At the RPBE on rescaled r2SCAN geometries level, an isolated [110] wire in vacuum, 0.94 nm in diameter, of AlNi (#221) (24 atoms per unit cell, composition Al₁₂Ni₁₂) (remark: not checked against measurements) shows an excess energy over the bulk crystal (0 K) of 0.592 eV/atom and an excess energy per nominal surface area (0 K) of 1.83 J/m².
According to RPBE on rescaled r2SCAN geometries, an unsupported (111) film with a thickness of 0.92 nm, made of Al (#225) (4-layer slab) (remark: not checked against measurements) has an excess energy over the bulk crystal (0 K) of 0.173 eV/atom and an excess energy per nominal surface area (0 K) of 0.77 J/m².
At the RPBE on rescaled r2SCAN geometries level, an unsupported (111) film with a thickness of 0.54 nm, made of RhSi (#198) (8 atomic planes, top and bottom surfaces differ, upper one terminated by Rh and cut 0.81 Å above the nearest underlying Si plane) (remark: not checked against measurements) shows an excess energy over the bulk crystal (0 K) of 0.490 eV/atom and an excess energy per nominal surface area (0 K) of 1.61 J/m².
According to RPBE on rescaled PBEsol geometries, an unsupported (100) film with a thickness of 1.27 nm, made of AlCo (#221) (9 atomic planes, top and bottom surfaces terminated by aluminum) (remark: not checked against measurements) has an excess energy over the bulk crystal (0 K, surplus atoms referred to Al metal) of 0.140 eV/atom and an excess energy per nominal surface area (0 K, surplus atoms referred to Al metal) of 1.23 J/m².
At the r2SCAN on rescaled PBEsol geometries level, a free-standing 2.2 nm thick (111) film of Co (Fm-3m) (11 atomic layers) (remark: not checked against measurements) shows an excess energy over the bulk crystal (0 K) of 0.144 eV/atom and an excess energy per nominal surface area (0 K) of 2.38 J/m².
At the PBEsol on rescaled r2SCAN geometries level, an unsupported (111) film with a thickness of 0.67 nm, made of Ta (#229) (7-layer slab) (remark: not checked against measurements) shows an excess energy over the bulk crystal (0 K) of 1.014 eV/atom and an excess energy per nominal surface area (0 K) of 3.05 J/m².
At the PBEsol on rescaled r2SCAN geometries level, an unsupported (100) film with a thickness of 3.93 nm, made of Cu (#225) (22-layer slab) (remark: not checked against measurements) shows an excess energy over the bulk crystal (0 K) of 0.064 eV/atom and an excess energy per nominal surface area (0 K) of 1.77 J/m².
According to DFT (r2SCAN), an isolated [110] wire in vacuum, 1.24 nm in diameter, of Ir (#225) (23 atoms in one repeat length) (remark: not checked against measurements; magnetic here, unlike the bulk, perhaps spuriously) has an excess energy over the bulk crystal (0 K) of 0.854 eV/atom and an excess energy per nominal surface area (0 K) of 2.97 J/m².
At the DFT (r2SCAN) level, an isolated [110] wire in vacuum, 0.93 nm in diameter, of NbP (#109) (20 atoms per unit cell, composition Nb₁₀P₁₀) (remark: not checked against measurements; partly reconstructed from the ideal cut; magnetic here, unlike the bulk, perhaps spuriously) shows an excess energy over the bulk crystal (0 K) of 0.948 eV/atom and an excess energy per nominal surface area (0 K) of 2.19 J/m².
According to RPBE on rescaled r2SCAN geometries, an unsupported (111) film with a thickness of 0.46 nm, made of Mo₃Si (#223) (7 atomic planes, top and bottom surfaces terminated by silicon) (remark: not checked against measurements) has an excess energy over the bulk crystal (0 K, surplus atoms referred to diamond Si) of 0.957 eV/atom and an excess energy per nominal surface area (0 K, surplus atoms referred to diamond Si) of 2.37 J/m².
At the DFT (r2SCAN) level, an isolated [110] wire in vacuum, 0.95 nm in diameter, of AlPt (#198) (34 atoms per unit cell, composition Al₁₇Pt₁₇) (remark: not checked against measurements; partly reconstructed from the ideal cut) shows an excess energy over the bulk crystal (0 K) of 0.804 eV/atom and an excess energy per nominal surface area (0 K) of 2.12 J/m².
According to PBEsol on rescaled r2SCAN geometries, an unsupported (111) film with a thickness of 0.24 nm, made of Ag (#225) (1-atomic-layer slab) (remark: not checked against measurements) has an excess energy over the bulk crystal (0 K) of 0.743 eV/atom and an excess energy per nominal surface area (0 K) of 0.84 J/m².
According to DFT (r2SCAN), an unsupported (111) film with a thickness of 0.46 nm, made of W (#229) (5-layer slab) (remark: not checked against measurements) has an excess energy over the bulk crystal (0 K) of 1.631 eV/atom and an excess energy per nominal surface area (0 K) of 3.75 J/m².
At the RPBE on rescaled r2SCAN geometries level, an unsupported (101̄0) film with a thickness of 0.94 nm, made of Ru (#194) (8 atomic planes, both surfaces ending in Ru 0.78 Å above the adjacent plane as cut) (remark: not checked against measurements) shows an excess energy over the bulk crystal (0 K) of 0.506 eV/atom and an excess energy per nominal surface area (0 K) of 2.75 J/m².
At the RPBE on rescaled r2SCAN geometries level, an isolated [100] wire in vacuum, 1.17 nm in diameter, of AlIr (#221) (24 atoms per unit cell, composition Al₁₂Ir₁₂) (remark: not checked against measurements) shows an excess energy over the bulk crystal (0 K) of 0.616 eV/atom and an excess energy per nominal surface area (0 K) of 2.10 J/m².
According to RPBE on rescaled r2SCAN geometries, an isolated [110] wire in vacuum, 0.49 nm in diameter, of Al₂Cu (#140) (11 atoms per unit cell, composition Al₇Cu₄) (remark: not checked against measurements; partly reconstructed from the ideal cut) has an excess energy over the bulk crystal (0 K, surplus atoms referred to Cu metal) of 0.962 eV/atom and an excess energy per nominal surface area (0 K, surplus atoms referred to Cu metal) of 1.26 J/m².
According to RPBE on rescaled r2SCAN geometries, a free-standing 0.76 nm thick (100) film of Rh (Fm-3m) (4 atomic layers) (remark: not checked against measurements) has an excess energy over the bulk crystal (0 K) of 0.504 eV/atom and an excess energy per nominal surface area (0 K) of 2.18 J/m².
According to DFT (r2SCAN), an unsupported (100) film with a thickness of 3.07 nm, made of NiSi (#62) (48 atomic layers thick, Si surface and Ni subsurface layers on each side, 0.87 Å apart before relaxation) (remark: not checked against measurements) has an excess energy over the bulk crystal (0 K) of 0.113 eV/atom and an excess energy per nominal surface area (0 K) of 2.34 J/m².
According to DFT (r2SCAN), a free-standing 3.1 nm thick (111) film of Au (Fm-3m) (13 atomic layers) (remark: not checked against measurements) has an excess energy over the bulk crystal (0 K) of 0.061 eV/atom and an excess energy per nominal surface area (0 K) of 0.86 J/m².
According to RPBE on rescaled r2SCAN geometries, a free-standing 0.95 nm diameter [110] nanowire of WSi2 (I4/mmm) (24 atoms per repeat, as W8Si16) (remark: not checked against measurements; partly reconstructed from the ideal cut) has an excess energy over the bulk crystal (0 K) of 0.782 eV/atom and an excess energy per nominal surface area (0 K) of 2.17 J/m².
At the RPBE on rescaled r2SCAN geometries level, an isolated [100] wire in vacuum, 0.65 nm in diameter, of Al₃Ti (#139) (D022 structure, 8 atoms per repeat, as Al6Ti2) (remark: not checked against measurements) shows an excess energy over the bulk crystal (0 K) of 1.094 eV/atom and an excess energy per nominal surface area (0 K) of 1.76 J/m².
At the PBEsol on rescaled r2SCAN geometries level, an unsupported (111) film with a thickness of 4.91 nm, made of CoSi₂ (#225) (48 atomic layers thick, Si surface and Co subsurface layers on each side, 0.77 Å apart before relaxation) (remark: not checked against measurements) shows an excess energy over the bulk crystal (0 K) of 0.055 eV/atom and an excess energy per nominal surface area (0 K) of 1.73 J/m².
According to DFT (r2SCAN), a free-standing 1.28 nm thick (0001) film of WC (P-6m2) (9 atomic layers, both faces W-terminated) (remark: not checked against measurements) has an excess energy over the bulk crystal (0 K, surplus atoms referred to W metal) of 0.363 eV/atom and an excess energy per nominal surface area (0 K, surplus atoms referred to W metal) of 3.55 J/m².